Formula	Symmetry	Functional	Shear modulus [GPa]	Young's modulus [GPa]
Sc2Bi	P4/nmm	r²SCAN+rVV10	41	104
Hf2Os3Ge	R-3m	r2SCAN meta-GGA	77	210
Zr6BeGe2	P-62m	r2SCAN meta-GGA	62	158
BiInHf2O8	P2	r2SCAN meta-GGA	74	193
HfTi2Ta3	P3m1	r2SCAN meta-GGA	35	95
Ti3AlN	Pm-3m	r2SCAN meta-GGA	28	81
CaCdAsF	P4/nmm	r²SCAN+rVV10	29	75
NiZnAs	F-43m	DFT (PBEsol)	30	84
Ga3BAs4	I-42m	r2SCAN meta-GGA	60	145
SrCuAlSi2S7	P31	r2SCAN meta-GGA	16	42
D022 vanadium trialuminide	I4/mmm	r2SCAN meta-GGA	111	260
Ti5Re2B6	Cmmm	r2SCAN meta-GGA	162	402